Computed values

Calculations on a Ga atom (bonded to 5 O; 3.91 Å from the defect) at an O vacancy holding one H (charge +1; as H on metal; the missing O was bonded to 2 In and 2 Ga; nearest metals Ga at 2.0 Å, In at 2.0 Å, In at 2.2 Å, Ga at 2.5 Å and Ga at 3.7 Å) in amorphous ternary oxide containing indium and gallium in a mole ratio of 2 to 1 with r²SCAN (remark: such values missed their lab check; a learned potential made the glass) yield a quadrupole interaction constant C_Q of the ⁷¹Ga nucleus of 13.8 MHz and a η_Q of 0.55.